We ran r²SCAN on calcium titanate in P2$_1$/c, no. 14 (at 300 K) and found that its phonon frequency at 50% of cumulative κ$_{lat}$ (grain size 100 nm) is 82 cm-1 and its phonon frequency at 90% of cumulative κ$_{lat}$ (grain size 100 nm) is 283 cm-1.

When Ag$_2$AlBS$_4$ in I$\bar{4}$, no. 82 (at 300 K) is calculated with r²SCAN, the phonon frequency at 50% of cumulative κ$_{lat}$ (grain size 100 nm) is 51 cm-1 and the phonon frequency at 90% of cumulative κ$_{lat}$ (grain size 100 nm) is 281 cm-1.

We ran r²SCAN on CaPt3O6 in Cmmm (at 600 K) and found that its phonon frequency at 50% of cumulative κ$_{lat}$ (grain size 100 nm) is 101 cm-1 and its phonon frequency at 90% of cumulative κ$_{lat}$ (grain size 100 nm) is 237 cm-1.

We ran r²SCAN on Ba$_3$Sc$_2$O$_5$Te in P4/mmm, no. 123 (at 300 K) and found that its phonon frequency at 50% of cumulative κ$_{lat}$ (grain size 100 nm) is 88 cm-1 and its phonon frequency at 90% of cumulative κ$_{lat}$ (grain size 100 nm) is 325 cm-1.